cubic Ge (110) on top of tetragonal Bi₂MgO₆ (110) by r2SCAN+rVV10 → work per unit area to separate the interface into two free surfaces 2.67 J/m^2, shortest nearest-neighbour distance across the interface 1.70 Å, interface dipole (ID) -2.49 eV
ZrS₂/WSeS heterobilayer by HSE06 with r2SCAN's spin-orbit shift → calculated energy gap of WSeS 1.90 eV, calculated energy gap of ZrS₂ 1.98 eV
cubic Xe (110) on top of hexagonal SrIn₂P₂ (0001) by r2SCAN+rVV10 → work per unit area to separate the interface into two free surfaces 0.176 J/m^2, shortest nearest-neighbour distance across the interface 3.43 Å, interface dipole (ID) -0.599 eV
cubic CaF₂ (110)/rhombohedral Ba₃W₂O₉ (112̄3) heterostructure by r2SCAN+rVV10 with HSE06 band edges → valence band discontinuity ΔEv (positive if higher in CaF₂) -2.38 eV, conduction band discontinuity ΔEc (positive if higher in CaF₂) 2.18 eV